Simulation summary

crystal; symmetry; theory; unit cell dimension a [angstrom]; cell length b [angstrom]; lattice constant c [angstrom]
TaNb2Mo2Si10; Fmmm; r²SCAN; 4.597; 8.020; 22.94